Simulation summary

monoclinic TiPt₂NiSi₄ (Pm), -2% isotropic strain within the (010) plane by DFT-PBEsol -> V/N 14.2 A^3/atom
cubic PbRuO₃ (Pm3̄m) by revPBE -> total magnetic moment per atom 0.36 μB per atom
hexagonal Na3Sb (P63/mmc) by DFT-PBEsol -> computed smallest direct gap 0.481 eV [experiment: band gap 1.1 eV (hexagonal, n-type photocathode)]
WO3 (P4/nmm) by DFT-r2SCAN -> compression modulus 170 GPa [experiment: WO3 (P21/c): bulk modulus 27 GPa]
TaSiC2 (P63mc) by DFT-r2SCAN -> V/N 12.3 A^3/atom
trigonal InGa₄AlN₆ (P3m1) by PET-MAD-S 1.6 (machine-learned potential) -> V/N 11.9 A^3/atom
orthorhombic AlB₇P₈ (Pmm2) by r2SCAN+rVV10 -> computed energy gap 0.00 eV
orthorhombic Ge₂ZrNbO₆ (Pmm2) by r2SCAN+rVV10 -> computed energy gap 0.00 eV
cubic yttrium monotelluride (YTe) (Fm3̄m), at the lattice parameters of LaTe by PBEsol+SOC -> DOS within ~0.2 eV of EF 0.736 states/eV per atom, mean carrier speed at the Fermi energy 6.333 10⁵ m/s
InGaP2 (P3m1) by DFT-PBE -> second-order elastic constant C33 146.1 GPa, second-order elastic constant C44 31.52 GPa, νH 0.257, empirically estimated Vickers hardness 5.713 GPa, polycrystalline longitudinal sound velocity 5.168 km/s, polycrystalline shear wave velocity 2.955 km/s
tetragonal Pb₂F₂ClBr (P4mm) by PET-MAD-S 1.6 (machine-learned potential) -> lowest zone-center optical phonon frequency (negative if imaginary) 35.59 1/cm
tetragonal scandium tantalate (ScTaO₄) (I4̄m2) by GLLB-SC -> computed energy gap 5.24 eV
Li2PNO2 (Cmc21), +3% biaxial strain in the (010) plane by revPBE+D3(BJ) -> CBM effective mass 0.56 m0
Ge2BiSb3Te8 (Cm), at 3 GPa by PET-OMat-S (machine-learned potential) -> V/N 28.8 A^3/atom
Rh3Cu3Sn2 (R-3m) by DFT-PBEsol -> DOS within ~0.2 eV of EF 0.659 states/eV per atom
ordered W₀.₅Mo₀.₅S₂, free-standing 2D crystal, biaxial strain ε∥ = +2% by DFT-PBE -> ⟨dNN⟩ 2.427 Å, geometric thickness (center to center of the outermost atoms) 3.092 Å, minimum first-shell distance around W 2.423 Å, d_max from W to its first coordination shell 2.432 Å
orthorhombic ordered W₀.₂₅Mo₀.₇₅S₂ (Pmm2), +2.4% isotropic strain within the (001) plane by GFN1-xTB (tight binding) (remark: doubtful: it relaxed to a cell whose proportions differ from the given one's by over 8%) -> CBM effective mass 0.82 m0
hexagonal AgAuIn₂O₄ (P6̄m2) by MACE-MPA-0 (machine-learned potential) -> formation energy per atom -1.15 eV atom⁻¹
tetragonal ordered Hf₀.₇₅Zr₀.₂₅O₂ (I4̄2m) by DFT-PBEsol -> unit-cell parameter a 5.036 Å, c 10.29 Å, ρ 9.610 g/cm³, ⟨dNN⟩ 2.059 Å
trigonal ordered Ge₀.₂₅Si₀.₇₅ (P3m1), under biaxial strain of +2.4% in the (0001) plane, other dimensions fixed by DFT-PBEsol -> lowest zone-center optical phonon frequency (negative if imaginary) 82.36 1/cm
cubic Rb₃CrF₆ (Fm3̄m) by PBE+U -> formation energy per atom -3.09 eV atom⁻¹
cubic titanium orthosilicate (TiSiO₄) (F4̄3m) by rigid-ion Morse (force field) (remark: without LO-TO splitting) -> highest-frequency Γ mode without LO–TO splitting 1058 1/cm
hexagonal La2O3 (P-3m1) by DFT-r2SCAN -> second-order elastic constant C33 133.8 GPa, second-order elastic constant C44 63.76 GPa
cubic ordered Ba₀.₅Ca₀.₅TiO₃ (Fm3̄m), under biaxial strain of +3% in the (110) plane, other dimensions fixed by PET-OMAD-S (machine-learned potential) -> ΔE vs. the undeformed cell 26.50 meV per atom, mean in-plane stress (negative in compression) 11.05 GPa